N-covered W(110) at a coverage of 14.2 N atoms/nm², starting from the clean surface (0.85 nm² cell) was studied in r2SCAN+rVV10 (remark: a rebuilt layer, which a real surface needn't reach; from a provisional projection), where its ICOHP_avg before modification (unbroken backbonds to W neighbors, lifted surface W coordinated to 3 added N) equals -2.57 eV and its average back-bond ICOHP after modification (intact bonds to W only, lifted surface W coordinated to 3 added N) equals -2.13 eV.